Computed values

formula	symmetry	theory	result
trigonal ScRbGeCl6	P312	PET-OMat-S+D3(BJ) (machine-learned potential)	shear modulus (Hill average) 5.13 GPa; Young's modulus (Hill average) 13.96 GPa; elastic constant C11 33.57 GPa; elastic constant C12 23.84 GPa; elastic constant C13 12.71 GPa; elastic constant C33 13.30 GPa
orthorhombic nickel zinc silicide Ni8ZnSi2	Immm	MACE-MPA-0 (machine-learned potential)	shear modulus (Hill average) 68.42 GPa; Young's modulus (Hill average) 181.9 GPa; Poisson's ratio (Hill average) 0.329; longitudinal speed of sound in a polycrystal 5.851 km/s; transverse speed of sound in a polycrystal 2.952 km/s; elastic Debye temperature 438.3 K
trigonal intermetallic Ba2In6Sn	P-3m1	PET-OMat-S (machine-learned potential)	shear modulus (Hill average) 13.08 GPa; Young's modulus (Hill average) 34.55 GPa; elastic constant C11 51.40 GPa; elastic constant C12 31.54 GPa; elastic constant C13 17.90 GPa; elastic constant C33 52.48 GPa
rhombohedral Zr3NO	R-3	MACE-MPA-0 (machine-learned potential)	shear modulus (Hill average) 84.80 GPa; Young's modulus (Hill average) 221.2 GPa; elastic constant C11 304.9 GPa; elastic constant C12 126.3 GPa; elastic constant C13 135.3 GPa; elastic constant C33 290.9 GPa